Simulation summary

We ran optB88-vdW on monoclinic ordered In0.5Ga0.5As0.5Sb0.5 [Pm] (remark: doubtful: it includes the strain energy of another functional's geometry) and found that its E − E(Pmm2 ordering) is 4.278 meV atom⁻¹.
When HgCdSeTe [I-4m2] is calculated with PBEsol, the E − E(Pmm2 ordering) is -1.433 meV atom⁻¹.
When In4PAs2Sb [Aem2] is calculated with r2SCAN (remark: doubtful: it includes the strain energy of another functional's geometry), the E − E(Pmm2 ordering) is 4.196 meV atom⁻¹.
When double perovskite ScBa2TaO6 [Fm-3m] (P4/mmm ordering, 100% unlike pairs) is calculated with r2SCAN, the E − E(Pmm2 ordering) is -63.13 meV atom⁻¹.